Simulation summary

When Pt$_2$B (Pnnm) is calculated with r²SCAN, the magnetic moment is 0.00 μB per atom.